First-principles data

Crystal & Symmetry & System & Method & Computed E$_{gap}$ [eV] \\
\hline
ZrNb3C4 & I4/mmm & - & HSE06 hybrid DFT & 0.00 \\
K$_{2}$AcYSe$_{4}$ & #10 & - & HSE06 hybrid DFT & 3.01 \\
CdB$_{2}$GeO$_{6}$ & #148 & - & r2SCAN meta-GGA & 4.23 \\
MgZr$_{2}$Rh & #99 & P = 4.5 GPa & HISS & 0.00 \\